| compound | space group | method | result |
|---|---|---|---|
| Mg3VO4 | P2/c | r²SCAN+U | degree of cancellation of the positive thermal expansivity contribution by negative-γ phonon modes at room temperature (Hubbard-corrected r2SCAN) 0.00 %; average linear thermal expansivity at room temperature from a full QHA calculation with r2SCAN+U 10.1 ppm/K; mismatch between 17 × 10⁻⁶/K and the mean linear thermal expansion at 300 K by r2SCAN+U 7.2 10⁻⁶/K |
| Mo2Si2O7 | P21/c | r²SCAN+U | degree of cancellation of the positive thermal expansivity contribution by negative-γ phonon modes at room temperature (Hubbard-corrected r2SCAN) 21 %; average linear thermal expansivity at room temperature from a full QHA calculation with r2SCAN+U 2.3 ppm/K; adiabatic-to-isothermal elastic relaxation strength at room temperature calculated with r2SCAN+U 0.99 parts per thousand |
| AlTi(BO3)2 | P2/c | r²SCAN+U | degree of cancellation of the positive thermal expansivity contribution by negative-γ phonon modes at room temperature (Hubbard-corrected r2SCAN) 0.00 %; average linear thermal expansivity at room temperature from a full QHA calculation with r2SCAN+U 5.8 ppm/K |